[AM05] TaZrN, (100)-oriented slab, t ≈ 8 Å, outermost Zr atoms replaced with Nb: WF = 3.7 eV